Formula	Space group	Case	Method	ΔE_sub [eV]
magnesium boron nitride	P6₃/mmc	platinum atom occupying a magnesium lattice site (3-fold site), substituted fraction x = 1/24	r2SCAN meta-GGA	4.17
Be₁₂Ti	I4/mmm	magnesium atom occupying a titanium lattice site, substituted fraction x = 1/4	r2SCAN meta-GGA	2.50